Calculated properties

[DFT (r2SCAN)] Al3Sc(111)/SiO2(0001) coincidence interface (α-quartz, O-terminated), S on Sc site, most stable site, one solute atom per 0.87 nm², matched at 3:4 surface cells, rotated by 30°, SiO2 strained by 1.7% and 1.7% (remark: an idealized interface, with no sites tried inside the SiO2; the partner has distorted; a lower structure may exist): minimum S-Al distance from the solute = 2.33 angstrom, minimum S-Sc distance from the solute = 2.57 angstrom, minimum S-O distance from the solute = 2.96 angstrom, Q_Bader(S solute) = -1.59 e, site volume of the S solute from Voronoi tessellation = 18.5 Å³
[DFT (r2SCAN)] S at the Al site of the metastable Σ5 (310)[001] symmetric tilt boundary in θ-phase CuAl2, most stable site, one solute atom per 0.91 nm²: minimum S-Al distance from the solute = 2.33 angstrom, minimum S-Cu distance from the solute = 3.20 angstrom, Q_Bader(S solute) = -1.77 e, site volume of the S solute from Voronoi tessellation = 18.6 Å³